ωB97M(2)//PBE0-D3(BJ) run on gas-phase reaction P(NiPr2)3 → PH(NiPr2)2 + iPrN=CMe2 (remark: not checked against measurements) finished: one-step enthalpic barrier at 298 K = 324.0 kJ mol⁻¹
CCSD(T)//PBE0-D3(BJ) run on gas-phase reaction TiCpH(OMe)2 → TiCp(OMe) + MeOH (remark: not checked against measurements; the saddle lies below the separated products; the products need a change of spin) finished: one-step enthalpic barrier at 298 K = 220.7 kJ mol⁻¹
r²SCAN-D4//PBE0-D3(BJ) run on gas-phase reaction SnMe3(nBu) → SnHMe3 + C4H8, C4H8: 1-butene (remark: not checked against measurements) finished: one-step enthalpic barrier at 298 K = 288.7 kJ mol⁻¹
PW6B95-D3(BJ)//ωB97X-D3(BJ) (ωB97X-V for some structures) run on gas-phase reaction MoOCl4 + Si(NH2)(OSiH3)3 → Mo(NHSi(OSiH3)3)(OH)Cl4, second reactant: a molecular model of an amino group on oxide; surface modeled: silicon oxynitride (remark: not checked against measurements) finished: 298 K activation enthalpy for the singlet channel measured from the separated-reactant asymptote = 123.4 kJ mol⁻¹
ωB97M-V//PBE0-D3(BJ) run on gas-phase reaction SiI3OCH(CH2N(CH3)2)(CH3) → CH3N(CH3)CH2CHCH2 + SiI3OH (remark: this method missed its lab check on main-group barriers) finished: enthalpy barrier at 298 K for one step = 217.7 kJ mol⁻¹
ωB97M(2)//PBE0-D3(BJ) run on gas-phase reaction BH2Br → BH + HBr (remark: not checked against measurements; the saddle lies below the separated products) finished: one-step enthalpic barrier at 298 K = 426.8 kJ mol⁻¹
CCSD(T)//PBE0-D3(BJ) run on gas-phase reaction Cu(iPr-amd) → CuH + CH3CH(CH3)NC(CH3)NC(CH3)CH3, iPr-amd: N,N'-diisopropylacetamidinate (remark: the same calculation in ωB97M-V missed its lab check on main-group barriers; the saddle lies below the separated products) finished: enthalpy barrier at 298 K for one step = 54.0 kJ mol⁻¹
CCSD(T)//PBE0-D3(BJ) run on the gas-phase reaction SiMe3(NHSiMe3) + NH3 → SiMe2(NH2)(NHSiMe3) + CH4 (remark: not checked against measurements; the barrier from the reactants' complex may be much higher) finished: ΔH‡ (298 K), one step, relative to separated reactants = 207.2 kJ mol⁻¹
PBE0-D3(BJ) run on gas-phase reaction SiH3(NSi2H6) + NH3 → SiH3(NH2) + disilazane, NSi2H6: disilylamido (remark: not checked against measurements; the barrier from the reactants' complex may be much higher) finished: ΔH‡ (298 K), one step, relative to separated reactants = 104.8 kJ mol⁻¹, activation entropy ΔS‡ at 298 K and 1 bar, elementary step, referenced to the isolated reactants = -153 J/(mol K)
r²SCAN+rVV10//PBE0-D3(BJ) run on gas-phase reaction Si(CH3)3(N(C(CH3)(NCH3))(CH3)) → CH3NC(CH3)NCH2 + SiH(CH3)3 (remark: the same calculation in ωB97M-V missed its lab check on main-group barriers) finished: enthalpy barrier at 298 K for one step = 290.0 kJ mol⁻¹
ωB97M-V//ωB97X-D3(BJ) run on gas-phase reaction HfCp2Cl2 + HOSiH2OSiH2OH → Hf(OSiH2OSiH2OH)CpCl2 + CpH, second reactant: a molecular model of a pair of neighbouring silanols; surface modeled: silica (remark: not checked against measurements; a proton relay through the neighboring OH wasn't searched, and can be far lower) finished: 298 K activation enthalpy for the singlet channel measured from the separated-reactant asymptote = 39.8 kJ mol⁻¹
ωB97M(2)//PBE0-D3(BJ) run on gas-phase reaction Ir(EtCp)(chd) → Ir(CH3)(chd) + cyclo[C(CH2)CHCHCHCH], chd: 1,3-cyclohexadiene (remark: the same calculation in ωB97M-V missed its lab check on main-group barriers; the saddle lies below the separated products) finished: enthalpy barrier at 298 K for one step = 321.7 kJ mol⁻¹
ωB97M-V//PBE0-D3(BJ) run on gas-phase reaction B(OtBu)3 + H2S → B(OtBu)2(SH) + tBuOH (remark: not checked against measurements; the barrier from the reactants' complex may be much higher) finished: ΔH‡ (298 K), one step, relative to separated reactants = 117.1 kJ mol⁻¹, one-step Gibbs free energy barrier at 298 K and 1 bar relative to the separated reactants = 164 kJ mol⁻¹, one-step Gibbs free energy barrier at 500 K and 1 bar relative to the separated reactants = 195 kJ mol⁻¹, one-step Gibbs free energy barrier at 700 K and 1 bar relative to the separated reactants = 226 kJ mol⁻¹
PBE0-D3(BJ) run on gas-phase reaction Ge2H6 + HF → GeH3F + GeH4 (remark: not checked against measurements; the barrier from the reactants' complex may be much higher) finished: ΔH‡ (298 K), one step, relative to separated reactants = 169.9 kJ mol⁻¹, activation entropy ΔS‡ at 298 K and 1 bar, elementary step, referenced to the isolated reactants = -116 J/(mol K)
ωB97M-V//PBE0-D3(BJ) run on gas-phase reaction SiH2(NHtBu)2 + NH3 → SiH2(NH2)(NHtBu) + tBuNH2 (remark: not checked against measurements; the barrier from the reactants' complex may be much higher) finished: ΔH‡ (298 K), one step, relative to separated reactants = 113.1 kJ mol⁻¹, one-step Gibbs free energy barrier at 298 K and 1 bar relative to the separated reactants = 162 kJ mol⁻¹, one-step Gibbs free energy barrier at 500 K and 1 bar relative to the separated reactants = 196 kJ mol⁻¹, one-step Gibbs free energy barrier at 700 K and 1 bar relative to the separated reactants = 230 kJ mol⁻¹
ωB97M-V//PBE0-D3(BJ) in PySCF run on gas-phase reaction SeH(OiPr) → SeH(OH) + propene (remark: not checked against measurements) finished: one-step enthalpic barrier at 298 K = 238.0 kJ mol⁻¹